GeN₄Si₂ [P2₁/m, No. 11], under uniaxial strain of +2.4% in the [001] direction | PBE (remark: doubtful) | strain energy per atom: 5.636 meV per atom
LiOH [P4/nmm], -1.5% uniaxial strain along [100] | MACE-MPA-0+D3(BJ) (machine-learned potential) | strain energy per atom: 0.289 meV per atom | σ (uniaxial, tension positive): -0.705 GPa
GeSi₂Sn [R3m, No. 160], under uniaxial strain of +2.4% in the [11̄00] direction, other dimensions fixed | PET-MAD-S 1.6 (machine-learned potential) | strain energy per atom: 4.781 meV per atom | σ (uniaxial, tension positive): 2.629 GPa
MgCd3O4 [P3m1], +0.5% uniaxial strain along [0001] | PET-OMAD-S (machine-learned potential) | strain energy per atom: 0.080 meV per atom | σ (uniaxial, tension positive): 0.360 GPa
ErO₈V₂Y [I4̄, No. 82], (001)-plane biaxial strain: +3% | MACE-MPA-0+D3(BJ) (machine-learned potential) | strain energy per atom: 17.29 meV per atom | average in-plane normal stress (+ tensile, − compressive): 7.377 GPa
Ge₄PbSi₃ [P3m1, No. 156], (0001)-plane biaxial strain: -1.5% | MACE-MPA-0 (machine-learned potential) | strain energy per atom: 3.775 meV per atom | average in-plane normal stress (+ tensile, − compressive): -1.692 GPa
Pb₂FeTaO₆ (lead iron tantalate) [Fm3̄m, No. 225], under uniaxial strain of +3% in the [111] direction | PBEsol (remark: not the ground state; doubtful: the cells may be in different spin or electronic states, so their differences needn't come from the stated change) | strain energy per atom: -1.057 meV per atom
SiC [P63mc], -0.8% biaxial strain in the (0001) plane | PET-OMAD-S (machine-learned potential) | strain energy per atom: 2.405 meV per atom | average in-plane normal stress (+ tensile, − compressive): -4.718 GPa
GaP (gallium(III) phosphide) [R3̄m, No. 166], (0001)-plane biaxial strain: +1.5% | PBEsol | strain energy per atom: 4.864 meV per atom | average in-plane normal stress (+ tensile, − compressive): 2.642 GPa
NbO₆Pb₂Zr [P4/mmm, No. 123], (001)-plane biaxial strain: -3% | PET-MAD-S 1.6 (machine-learned potential) | strain energy per atom: 31.61 meV per atom | average in-plane normal stress (+ tensile, − compressive): -13.02 GPa
Au2PbPSb [Amm2], +3.6% uniaxial strain along [010], other dimensions held | PET-OMAD-S (machine-learned potential) | strain energy per atom: 6.467 meV per atom | σ (uniaxial, tension positive): 2.158 GPa
AsGa₂N [P3m1, No. 156], +2.4% (0001) biaxial strain, out-of-plane dimension fixed | MACE-MPA-0+D3(BJ) (machine-learned potential) | strain energy per atom: 10.07 meV per atom | average in-plane normal stress (+ tensile, − compressive): 3.908 GPa
In4P3As [R-3m], -0.8% biaxial strain in the (10-10) plane | MACE-MPA-0 (machine-learned potential) | strain energy per atom: 1.026 meV per atom | average in-plane normal stress (+ tensile, − compressive): -0.957 GPa
InO₄ScZn [R3m, No. 160], [0001], [112̄0] shear strain component = +3% | LDA | strain energy per atom: 1.850 meV per atom | tangential stress: 1.608 GPa
AlGa₂In₃P₆ [P3m1, No. 156], (0001)-plane biaxial strain: -1.2% | PET-MAD-S 1.6+D3(BJ) (machine-learned potential) | strain energy per atom: 3.358 meV per atom | average in-plane normal stress (+ tensile, − compressive): -1.986 GPa
GeMg₂O₆Si [R3, No. 146], (0001)-plane biaxial strain: +1.5% | rigid-ion Morse (force field) | strain energy per atom: 6.411 meV per atom | average in-plane normal stress (+ tensile, − compressive): 6.972 GPa
h-boron nitride, under uniaxial strain of -1.5% in the [0001] direction | rev-vdW-DF2 | strain energy per atom: 0.380 meV per atom | σ (uniaxial, tension positive): -0.593 GPa
AlAsInP [Pmm2, No. 25], under uniaxial strain of +1% in the [100] direction | PBE | strain energy per atom: 0.707 meV per atom | σ (uniaxial, tension positive): 0.922 GPa
BaSb2O6 [P-31m], +1.2% biaxial strain in the (0001) plane | PW91 | strain energy per atom: 3.377 meV per atom | average in-plane normal stress (+ tensile, − compressive): 2.668 GPa
GaInTe₂ [I222, No. 23], (100)-plane biaxial strain: +2% | WC | strain energy per atom: 3.864 meV per atom | average in-plane normal stress (+ tensile, − compressive): 1.001 GPa
InN (indium(III) nitride), [0001], [11̄00] shear strain component = +3.6% | PET-OMat-S+D3(BJ) (machine-learned potential) | strain energy per atom: 3.269 meV per atom | tangential stress: 1.792 GPa
Bi₂GeTe₄, two-dimensional (2D) nanosheet, uniaxial ΔL/L_0 = -0.5% along the in-plane direction orthogonal to a shortest lattice vector | PET-OMAD-S (machine-learned potential) | strain energy per atom: 0.101 meV per atom | uniaxial stress (tension positive): -0.299 N/m
CoMo [R3̄m, No. 166], (0001)-plane biaxial strain: +0.75% | EAM (force field) | strain energy per atom: 1.124 meV per atom | average in-plane normal stress (+ tensile, − compressive): 1.673 GPa
SeTeZn₂ [R3m, No. 160], +1.5% (0001) biaxial strain, out-of-plane dimension fixed | PET-OMat-S (machine-learned potential) | strain energy per atom: 4.174 meV per atom | average in-plane normal stress (+ tensile, − compressive): 1.602 GPa
AlGa₂O₆Sc [R3, No. 146], under uniaxial strain of +2.4% in the [0001] direction, other dimensions fixed | PET-OMAD-S (machine-learned potential) | strain energy per atom: 5.449 meV per atom | σ (uniaxial, tension positive): 7.207 GPa
PtNiSi2 [Pm], +1.5% shear strain between [100] and [010] | PET-OMAD-S (machine-learned potential) | strain energy per atom: 0.847 meV per atom | tangential stress: 1.333 GPa
CGe₂Si₂Sn [P3m1, No. 156], (0001)-plane biaxial strain: -2% | r2SCAN+SOC | strain energy per atom: 11.61 meV per atom | average in-plane normal stress (+ tensile, − compressive): -4.952 GPa
TiN (titanium mononitride), under uniaxial strain of -2.4% in the [111] direction | SevenNet-0 (machine-learned potential) | strain energy per atom: 4.436 meV per atom | σ (uniaxial, tension positive): -6.113 GPa
CaHgOS [P63mc], +1.6% biaxial strain in the (0001) plane, other dimensions held | LDA | strain energy per atom: 5.023 meV per atom | average in-plane normal stress (+ tensile, − compressive): 2.563 GPa
K2Na2OI2 [I4/mmm], +3.6% shear strain between [100] and [001] | r2SCAN+rVV10 | strain energy per atom: 0.762 meV per atom | tangential stress: 0.228 GPa
wurtzite cadmium selenide [P6₃mc, No. 186], under uniaxial strain of +1% in the [0001] direction | LDA | strain energy per atom: 0.498 meV per atom | σ (uniaxial, tension positive): 0.654 GPa
AuPd [R3̄m, No. 166], (0001)-plane biaxial strain: -0.5% | EAM (force field) | strain energy per atom: 0.572 meV per atom | average in-plane normal stress (+ tensile, − compressive): -1.163 GPa